Calculated properties

orthorhombic CuNiHf2(010) in Amm2, no. 38, 4.8 Å thick by PBEsol => work function 3.81 eV
tetragonal WGe2(100) in I4/mmm, no. 139, 8.3 Å thick by r2SCAN => work function 4.85 eV
orthorhombic SnNiTi2(100) in Ama2, no. 40, 9.1 Å thick by PBEsol => work function 4.24 eV
orthorhombic GaTiSb(100) in Fdd2, no. 43, 3.9 Å thick by PBEsol => work function 4.49 eV
L12 AuCu3 in Pm-3m, (111) surface, 8.6 Å film by LDA => work function 5.18 eV
trigonal InPN2 in P3m1, no. 156, 2D sheet, 2-layer slab by LDA (remark: doubtful) => work function 5.13 eV
hexagonal ordered NiP0.5As0.5(11-20) in P-6m2, no. 187, 5.2 Å thick by PBE => work function 4.71 eV
Pd2InSb in Pmn21, (100) surface, 7.9 Å film by PBE => work function 4.30 eV
cubic CdO(001) in Fm-3m, no. 225, 7.0 Å thick by LDA => work function 5.14 eV
hcp Zn(10-10) in P63/mmc, no. 194, 9.2 Å thick by PBE => work function 4.24 eV [expt.: Zn (hcp, P63/mmc): work function 4.24 eV (polycrystal)]
monoclinic Sn2Ni3Ag2(001) in C2/m, no. 12, 14.9 Å thick by PBEsol => work function 4.34 eV
hexagonal NiFe(11-20) in P-6m2, no. 187, 7.6 Å thick by vdW-DF-C09 => work function 4.02 eV
tetragonal NbHfO4(001) in I41/a, no. 88, 7.8 Å thick by PBE => work function 3.63 eV
orthorhombic CSi2(100) in Imma, no. 74, 7.7 Å thick by PBE => work function 4.41 eV
orthorhombic Cu2AgPt(110) in Pmm2, no. 25, 8.8 Å thick by WC => work function 4.97 eV
ZrTiCu2 in P4/mmm, (110) surface, 4.4 Å film by PBE => work function 3.80 eV